Calculated properties

Task: estimate the r2SCAN result for Sr₂SnP₂ (space group Cmc2₁, no. 36).
Answer: mean electron effective mass 0.31 electron masses

Q: What does rVV10 give for an atomically thin sheet of gamma-PdCl₂ (1 layer thick)?
A: The mean electron effective mass is 0.88 electron masses.